Simulation summary

[r2SCAN-D4//ωB97X-D3(BJ)] the gas-phase dissociative ionization e⁻ + GeF(OH)3 → GeF(OH)2 + OH⁺ + 2 e⁻ (remark: not checked against measurements): thermochemical threshold energy at 0 K = 17.21 eV
[PBE0-D3(BJ)//ωB97X-D3(BJ)] reaction BCl3(py)(g) + e⁻ → BCl3⁻(g) + C5H5N(g), py: pyridine (remark: not checked against measurements): thermochemical threshold energy at 0 K = 0.58 eV